Computed values

According to WC, tetragonal Co2ZnSi (P4/mmm) has a DOS within ~0.4 eV of E_F of 0.509 states/eV per atom. According to WC, monoclinic Ni4In3Sn3 (P2/m) ((1,1) superlattice) has a DOS within ~0.4 eV of E_F of 0.416 states/eV per atom. At the hybrid DFT (HSE06) level, Cu3Ag3In2 (R-3m) (1 + 1 superlattice) shows a DOS within ~0.4 eV of E_F of 0.247 states/eV per atom. According to DFT (PBEsol), orthorhombic BaSrCaMg (Pmm2) ((3,3) superlattice) has a DOS within ~0.4 eV of E_F of 1.176 states/eV per atom. According to vdW-DF-cx, orthorhombic ZrIr2Sn (Cmcm) has a DOS within ~0.4 eV of E_F of 0.451 states/eV per atom. According to DFT (LDA), orthorhombic BaCaAg (Cmcm) has a DOS within ~0.4 eV of E_F of 0.902 states/eV per atom. According to hybrid DFT (HSE06), Hf2Zr2RuRh3 (Amm2) (1 + 1 superlattice) has a DOS within ~0.4 eV of E_F of 0.325 states/eV per atom. According to TPSS, hexagonal AuB2 (P6/mmm) has a DOS within ~0.4 eV of E_F of 0.328 states/eV per atom. At the HLE17 level, tetragonal TiCu2Al (P4/mmm) shows a DOS within ~0.4 eV of E_F of 0.531 states/eV per atom, a spin polarization near E_F of 2.17 % and a largest atomic spin magnetic moment of 1.136 μB. According to r2SCAN+rVV10, MnSeS (P-3m1) (2 + 2 superlattice) has a DOS within ~0.4 eV of E_F of 0.235 states/eV per atom, a spin polarization near E_F of 76.15 % and a largest atomic spin magnetic moment of 3.301 μB. At the DFT (PBEsol) level, rhombohedral Sc4RuAg2Ga (R-3m) shows a DOS within ~0.4 eV of E_F of 0.631 states/eV per atom. At the DFT (LDA) level, orthorhombic Ir2SnGe (Pmma) ((1,1) superlattice) shows a DOS within ~0.4 eV of E_F of 0.402 states/eV per atom.